Simulation summary

* wolframite NbInO4(0 1 0) slab: r2SCAN meta-GGA ionisation energy 7.31 eV
* orthorhombic Ti6ON2(1 1 0) slab in No. 58: r²SCAN+rVV10 surface energy per unit area 2.69 J/m2
* Hf2ZrIrN in Cmcm: r²SCAN+rVV10 crystal density 13.27 g cm⁻³, signed distance to the hull of all other phases (positive above) 12 meV/atom, atomisation energy per atom 7.67 eV/atom, density of states at the Fermi energy 0.42 per eV per atom
* rock-salt TiN in No. 225, neutral N vacancy (V_N), N-rich: r2SCAN meta-GGA formation energy 3.05 eV
* rhombohedral PtGe64(10-11) slab in No. 166: DFT (PBEsol) workfunction 4.45 eV
* orthorhombic InSmO3(1 2 1) slab: HSE06, as a correction to r²SCAN (remark: 4f levels left out) HSE06 electron affinity 3.06 eV, ionisation energy (IE) of the most stable crystal face calculated with HSE06 7.33 eV
* orthorhombic TiGeO4 in No. 63: HSE06 hybrid DFT calculated bandgap 3.11 eV
* orthorhombic Cu11Sr3 in No. 71: r²SCAN+rVV10 shear modulus of elasticity 32 GPa, Young's modulus of elasticity 84 GPa